r2SCAN+rVV10//rev-vdW-DF2 run on HCOOH* → CHOH* + O* on Mo(110) already carrying 1.7 × 10¹⁴ (CH3)3CN/cm², 1.75 nm² cell (remark: the same calculation in rev-vdW-DF2 missed its lab check on clean surfaces' barriers; the clean surface's cell may differ in width) finished: difference in gas-referenced transition-state energy between the covered and clean surfaces (covered − clean) = -0.02 eV
RPBE//rev-vdW-DF2 run on reaction (CH3)2NNH2* → N(CH3)2* + NH2* on Ru(0001) precovered with 1.3 dmbd per nm², 1.59 nm² cell, dmbd: 2,3-dimethylbutadiene (remark: the clean surface's cell may differ in width) finished: difference in gas-referenced transition-state energy between the covered and clean surfaces (covered − clean) = 0.43 eV
r2SCAN+rVV10//rev-vdW-DF2 run on reaction Rh(C2H4)2(acac)* → Rh(CH3C(O)CHC(CH2)O)(C2H4)2* + H* on Rh(211) precovered with 7.9 O per nm², 1.78 nm² cell, acac: acetylacetonate (remark: the same calculation in rev-vdW-DF2 missed its lab check on clean surfaces' barriers; the surface itself rearranges; the slab's lower magnetic state isn't used; it binds differently on the clean surface) finished: difference in gas-referenced transition-state energy between the covered and clean surfaces (covered − clean) = 2.49 eV